C23H12OS2 in C2 | r2SCAN+rVV10 | mean electron effective mass: 5.60 m_e
Br2ClK in Cm | r2SCAN+rVV10 | mean electron effective mass: 1.00 m_e
Cu2HgSnTe4 in I-42m | HSE06 + spin-orbit coupling | mean electron effective mass: 0.17 m_e
Ba6Cr2Na2O17Ru2 in P6_3/mmc | DFT (r2SCAN) | mean electron effective mass: 11.00 m_e